Simulation summary

Task: estimate the r2SCAN+SOC result for electrons in Sr2Sc2(B2O5)(BO3)2 [P-1] (remark: The electrons are so heavy that they may hop rather than move in bands, which the calculation assumes).
Answer: maximum PF/τ at room temperature 4.4 ×10¹⁰ W/(m K² s), maximum PF/τ at 600 K 4.0 ×10¹⁰ W/(m K² s) and maximum PF/τ at 900 K 5.0 ×10¹⁰ W/(m K² s)